rev-vdW-DF2 predicts that SiHN(CH3)2 adspecies on the Si termination of C54 TiSi2(111) has a shortest bond between an Si atom of the adsorbate and an Si atom of the surface of 2.53 angstrom, a d(Si_ads–Ti_surf), shortest of 2.54 angstrom, an intramolecular C–N bond length of the adsorbed species of 1.46 angstrom, an intramolecular N–Si bond length of the adsorbed species of 1.72 angstrom and an intramolecular Si–H bond length of the adsorbed species of 1.50 angstrom.
rev-vdW-DF2 gives SiH2CH3 on the mixed nickel/silicon-terminated NiSi (111) surface a shortest bond between an Si atom of the adsorbate and an Si atom of the surface of 2.36 angstrom, an intramolecular C–H bond length of the adsorbed species of 1.10 angstrom, an intramolecular C–Si bond length of the adsorbed species of 1.88 angstrom and an intramolecular Si–H bond length of the adsorbed species of 1.50 angstrom.
rev-vdW-DF2 predicts that SiF3 adsorbed on Si-terminated tetragonal MoSi2(112) precovered with 14.5 F per nm² (1.24 nm² cell) (remark: the surface itself rearranges; the layer rearranges into a higher form than its reference, and a lower one may exist; an adsorbed state may be short-lived; the layer has a lower arrangement that the search missed; may include a further rebuilding of the surface) has a shortest bond between an Si atom of the adsorbate and an Si atom of the surface of 2.39 angstrom and a d_max(F-Si) within the adsorbate of 1.59 angstrom.